Simulation summary

Ba2Zn2(PO4)2(SeO3) (P21/c, monoclinic)
functional: r²SCAN
density: 4.55 g/cm³
energy above competing phases: -6 meV/atom
cohesive energy: 5.03 eV/atom